DFT results

BiSb3Se6 [Pmc21] | G0W0 with spin-orbit coupling | calculated band gap 1.24 eV
AlAsO3 [R-3] | HSE06 hybrid DFT | E_f -2.19 eV atom⁻¹